* TaCrGe [No. 189]: DFT-PBEsol ΔEf -0.28 eV/atom
* Pd₃Si₄ [No. 166]: OFR2 density of electronic states g(E) within roughly 0.2 eV on either side of the Fermi level 0.322 states/eV per atom
* Fe₃Al₂Si [No. 164], (0001) plane strained biaxially by -1%: DFT-r2SCAN magnetization M 0.17 μB per atom
* Ti₃MoRu₃Co [No. 99]: DFT-r2SCAN density of electronic states g(E) within roughly 0.2 eV on either side of the Fermi level 0.403 states/eV per atom, spin polarization near the Fermi level 17.98 %, largest single-site spin moment (m_max) 1.764 Bohr magnetons
* HfMoZr₄N₆ [No. 6]: DFT-HSE06 calculated band gap 0.00 eV
* AgBr₃ [No. 166]: PET-OMat-S (machine-learned potential) average volume per atom 32.9 Å³/atom
* HfZr₂CrC₄ [No. 2], P-1 atomic arrangement: DFT-HSE06 density of electronic states g(E) within roughly 0.4 eV on either side of the Fermi level 0.191 states/eV per atom, spin polarization near the Fermi level 51.72 %, largest single-site spin moment (m_max) 2.463 Bohr magnetons
* cubic potassium tantalate, (110) plane strained biaxially by +0.5%: DFT-r2SCAN conduction-band effective mass 0.42 m0; vs expt.: unstrained KTaO3 (perovskite, Pm-3m): electron mass = 0.69 m_e
* C₅H₃BrN₂Se₂ [No. 1], under 4 GPa pressure: DSH calculated direct gap Eg,dir 3.808 eV
* MnFe₂MgN [No. 123], (001) plane strained biaxially by -1%: DFT-PBEsol average volume per atom 10.5 Å³/atom
* Nb2MoAl7Co [Cm]: vdW-DF2 calculated band gap 0.00 eV
* IrCu₂Al₄ [No. 65], under 4.5 GPa pressure: DFT-PBEsol density of electronic states g(E) within roughly 0.2 eV on either side of the Fermi level 0.239 states/eV per atom